Computed values

With DD-RSH-CAM, we obtain for Y on Hf's site in HfO2 [P42/nmc] (remark: set by a bond between the host's own atoms, which hardly bind the guest; this method missed its lab check) a transition level above valence band (+1/-1) of 2.14 eV and a transition level below conduction band (+1/-1) of 5.21 eV.
Calculations on cubic beryllium selenide [F-43m] (in tension along [111], other stresses relaxed) with RPBE yield a true tensile stress (at 13.8% tensile strain) of 10.6 GPa and a true tensile stress (at 15% tensile strain) of 10.0 GPa.
Calculations on the Be_Ga–S_O center in beta-gallium oxide [C2/m] (charge 0, spin 1/2, on the Ga site with 4 O at a mean 1.84 Å and the O site with 3 Ga at a mean 1.91 Å, about Cs symmetry, nucleus: S with 1 Be at 2.17 Å and 2 Ga at 2.32 Å, part of the defect and with the most spin) with r2SCAN on HSE06 geometries (remark: this charge is never the stable one; the isotropic part lacks core polarization) yield an isotropic ³³S hyperfine coupling a of 48.8 MHz and an axial ³³S hyperfine coupling b (A∥ = a + 2b) of 69.4 MHz.
With r2SCAN molecular dynamics, we obtain for one impact of a neutral 35 eV Ar atom on Mo(110), with half a layer of O in threefold hollows (2×1) (incident along the normal, aimed at a point 0.1 Å from the highest Mo atom, on a line that passes 1.77 Å from O 1.1 Å above the top and 1.78 Å from O 1.1 Å above the top, slab at 0 K, depths below the host's highest atom, negative above it) (remark: one trajectory, not a mean) a kinetic energy of the projectile (at 1 fs) of 35.03 eV, a kinetic energy of the projectile (at 6 fs) of 34.92 eV, a kinetic energy of the projectile (at 11 fs) of 34.29 eV, a kinetic energy of the projectile (at 16 fs) of 31.54 eV, a kinetic energy of the projectile (at 22.4 fs) of 15.40 eV and a kinetic energy of the projectile (at 24.7 fs) of 5.62 eV.
With DD-PBE0 on HSE06 geometries, we obtain for Ga on Al's site next to Zr on Al's site in α-Al2O3 [R-3c] (charge 0, spin 1/2, about C1 symmetry, nucleus: Ga with 6 O at 1.89 to 2.08 Å, part of the defect, 2.85 Å from the atom with the most spin) (remark: this charge is never the stable one) a quadrupole coupling eQVzz/h of ⁶⁹Ga of 13.7 MHz and a net spin on the atom (in its Voronoi cell) of 0.002 electrons.
With r2SCAN ΔSCF on r2SCAN+rVV10 geometries, we obtain for an F atom (bonded to W; F-W 1.83 Å; one of 2 alike) of intact adsorbed WF6 on clean (-111)-oriented monoclinic ZrO2 surface (coverage 0.75 per nm²) (remark: not checked against measurements; at best metastable, as a reacted form is lower) an initial-state part of the F 1s shift (relative to F bonded to W in gaseous WF6) of -0.74 eV.
With PBEsol on HSE06 geometries, we obtain for the Fe_Ga–Si_Ga center in gallium nitride (charge +1, spin 5/2, about C1 symmetry, nucleus: Fe with 4 N at 1.95 to 2.03 Å, part of the defect and with the most spin) (remark: transition-metal guests' couplings missed their lab check; the orbital term is left out, and may be large) an isotropic ⁵⁷Fe hyperfine coupling a of -11.0 MHz and an axial ⁵⁷Fe hyperfine coupling b (A∥ = a + 2b) of -0.13 MHz.
With LAK on r2SCAN geometries, we obtain for an In atom (with a share of the trapped electrons; neighbours O at 2.11, 2.18, 2.22 and 2.32 Å; nearest metal In at 2.96 Å; 2.6 Å from the defect) at interstitial H (charge -1; as a hydroxyl; nearest metals Ga at 2.4 Å, In at 2.5 Å, In at 2.6 Å, Ga at 3.1 Å and In at 3.2 Å) in amorphous In-Ga oxide (In:Ga = 1:1) (remark: such values missed their lab check, which had only other elements; a learned potential made the glass; metals trap two of the electrons, and in HSE06 such forms are almost never as stable as charge +1; includes a lasting rearrangement of the glass; the sign means little, as η is near 1) a quadrupole coupling C_Q of ¹¹⁵In of -154 MHz and a field-gradient asymmetry η of 0.81.